Crystal	Case	Functional	Remark	Result
4H-SiC	F interstitial defect adjacent to a F interstitial defect (F_i–F_i), polytype 4H, defect charge -1, total spin 1/2, point group close to Cs	PBEsol on HSE06 geometries	this charge is never the stable one	spin population summed over all C atoms 0.80 electrons; spin population summed over all F atoms 0.10 electrons; spin population summed over all Si atoms 0.11 electrons
diamond cubic Si	C interstitial defect adjacent to a N interstitial defect (C_i–N_i), Q = 0, S = 1/2, point group ~Cs	DD-PBE0 on HSE06 geometries	-	spin population summed over all C atoms 0.49 electrons; spin population summed over all N atoms 0.00 electrons; spin population summed over all Si atoms 0.51 electrons